Crystal  Space group  Functional  Remark  Energy of mixing from TiNb2Ru3 and TiNb2Ni3 in the P4/mmm structure [meV/atom]
Ru₅NiNb₄Ti₂  I4/mmm, tetragonal  DFT (PBEsol)  doubtful: the cell and its end members may not have kept one structure  -5.644